Simulation summary

BiS2 (space group C2/m), (001) face, 4.4 Å thick / PW91 / ionization energy 5.63 eV
ordered Sc0.5Al0.5N (space group R3m), (11-20) face, 4.8 Å thick / vdW-DF-cx / ionization energy 4.00 eV
Ga3P2As (space group Cm), (010) face, 17.5 Å thick / r2SCAN / ionization energy 5.42 eV
Hf2ZrS3Se3, neutral point defect Zr_Hf (next to 2 S and 4 Se) in a sheet, cell size N_atoms = 27 / r2SCAN / ionization energy 6.12 eV
rutile SnO2 (space group P42/mnm), (001) surface, 6.4 Å film / PBE0@PBE / ionization energy 8.74 eV [expt.: SnO2 (P42/mnm): ionisation energy 7.9 eV]
rucklidgeite (PbBi2Te4), nanosheet, 2 layers thick / rev-vdW-DF2 / ionization energy 5.21 eV
Sn4S7Se (space group Cm), sheet, 1 layer / HSE06@PBE (remark: doubtful) / ionization energy 6.91 eV
CaPbB4C4 (space group I422), (100) face, 10.8 Å thick / PBE / ionization energy 4.64 eV
In2NSb (space group R3m), (11-20) face, 3.9 Å thick / PBEsol / ionization energy 4.97 eV
NaCl-type MgSe, (110) face, 7.8 Å thick / PBE / ionization energy 5.14 eV
ordered WS1.5Se0.5 (space group Pm), nanosheet, 1L / HSE06@PBE / ionization energy 5.71 eV
GaAlO3 (space group R-3), (10-11) face, 8.1 Å thick / PBE0@PBE / ionization energy 9.01 eV
rock salt AgCl, (001) face, 5.5 Å thick / PBEsol / ionization energy 5.82 eV [expt.: AgCl (Fm-3m): ionisation energy 6 eV (photoemission threshold)]
ordered Mg0.25Zn0.75O (space group Cm), (010) face, 4.9 Å thick / vdW-DF-cx / ionization energy 5.80 eV
ordered In0.75Ga0.25Se0.375S0.625, nanosheet / LDA (remark: doubtful) / ionization energy 6.44 eV
chalcopyrite-type ZnGeP2, (110) face, 5.8 Å thick / PBE / ionization energy 5.41 eV
4H-Ge (space group P63/mmc), (0001) surface, 13.1 Å film, hydrogen-capped / HSEsol / ionization energy 4.74 eV
PtS2 (space group P-3m1), sheet, 1 layer / LDA+SOC / ionization energy 6.48 eV
orthorhombic ZnSb (space group Pbca), (100) surface, 9.4 Å film / PBE+D3 / ionization energy 4.77 eV
In2GaAs2Sb (space group Imm2), (100) face, 4.3 Å thick / PBEsol / ionization energy 5.04 eV
BiSbSe3 (space group Pnma), (100) face, 11.6 Å thick / PBEsol+D3(BJ) / ionization energy 5.21 eV
3C-SiC (space group F-43m), (110) face, H-terminated 7.7 Å slab / PBE / ionization energy 5.16 eV
LaAlH6 (space group R-3m), (11-20) face, 6.4 Å thick / PBEsol / ionization energy 5.30 eV
ordered TiSn0.5Ge0.5O4 (space group Immm), (010) face, 9.8 Å thick / PBE0 / ionization energy 9.01 eV
2H-SnS2 (space group P-3m1), nanosheet, 5 layers thick / PBE+D3 / ionization energy 6.81 eV [expt.: SnS2 (P-3m1): ionisation energy 6.54 eV]
MgHf2O5 (space group Cmcm), (001) face, 5.2 Å thick / PBEsol / ionization energy 5.48 eV
ordered Ge0.8Si0.2 (space group C2/m), (100) face, H-terminated 11.6 Å slab / HSE06@PBE / ionization energy 4.97 eV
zinc-blende GaP (space group F-43m), (110) surface, 15.4 Å film / PBE+D3 / ionization energy 5.29 eV [expt.: ionisation energy 5.98 eV (single crystal, (110) face, 1x1 surface)]
NaCl-type BaS, (110) face, 4.4 Å thick / LDA / ionization energy 4.21 eV [expt.: BaS (cubic, Fm-3m): ionisation energy 4.9 eV (298 K, photoelectric threshold)]
Na2S, film with its surfaces parallel to the (111) planes, thickness ≈ 11 Å, Ag substituted for the outermost Na / PBEsol / ionization energy 5.40 eV
rock salt LiI, (110) face, 12.8 Å thick / HSE06@PBE / ionization energy 6.56 eV [expt.: LiI (Fm-3m): ionisation energy 7.3 eV (photoemission threshold)]
tetragonal MgF2, (110) face, 13.1 Å thick / PBEsol / ionization energy 8.94 eV